In3AlP2Sb2 (Cmm2, No. 35)
functional: mBJ
electron effective mass: 0.10 m_e

AgBC4PN3 (R3m, No. 160)
functional: r²SCAN
electron effective mass: 3.06 m_e

CsPbI2Cl (Pmn21, No. 31)
functional: GGA-PBEsol
electron effective mass: 0.60 m_e

TlHfS2Cl (P21/m, No. 11)
functional: r²SCAN
remark: doubtful
electron effective mass: 0.86 m_e

Cs3RbPd2H8 (P-4, No. 81)
functional: WC
electron effective mass: 1.19 m_e

Cd4HgS4Se (R3m)
functional: r²SCAN
electron effective mass: 0.10 m_e

Ca4Ag4Te4I3Cl (Cm, No. 8)
functional: r2SCAN+D3(BJ)
electron effective mass: 0.32 m_e

YHI2 (R3m, No. 160)
functional: r2SCAN+D3(BJ)
remark: doubtful
electron effective mass: 0.84 m_e

BaMgBi2O5 (Immm, No. 71)
functional: TPSS
electron effective mass: 0.34 m_e

LuGaO3 (R-3c)
functional: TASK
electron effective mass: 0.46 m_e

Sn3GeS4Se4 (Pm, No. 6)
functional: rVV10
remark: doubtful: the gap is so narrow that the bands may be inverted
electron effective mass: 0.33 m_e

SrCa5Ga4P8 (C2, No. 5)
functional: r²SCAN
electron effective mass: 0.40 m_e

Cs2CaCl2I2 (I4/mmm, No. 139)
functional: r²SCAN
electron effective mass: 0.84 m_e

K3CrH6 (Fm-3m, No. 225)
functional: HLE16
electron effective mass: 0.84 m_e

KAuCl2 (C2/m, No. 12)
functional: GAM
electron effective mass: 0.65 m_e

SrNiO3 (P63mc, No. 186)
functional: LDA+U
electron effective mass: 1.67 m_e

HfSeHBr (R3m, No. 160)
functional: BEEF-vdW
electron effective mass: 0.66 m_e

In2TeSe (P-3m1, No. 164), 2D form, 1 monolayer
functional: HSE06+D3
electron effective mass: 0.18 m_e

In2Al2PAs3 (Cmm2)
functional: TASK
remark: doubtful
electron effective mass: 0.18 m_e

In2AlGaSe3Te (Pm)
functional: rev-vdW-DF2
electron effective mass: 0.10 m_e

InAl5PAs5 (Cm, No. 8)
functional: TPSS
remark: doubtful
electron effective mass: 0.31 m_e

Na3Sr3Sb2Bi (P-62m)
functional: r2SCAN+D4
electron effective mass: 0.16 m_e

Ca3STe2 (P63/mmc, No. 194)
functional: DFT-LDA
electron effective mass: 0.46 m_e

KNaAuAsO4 (I-4, No. 82)
functional: TASK
electron effective mass: 0.55 m_e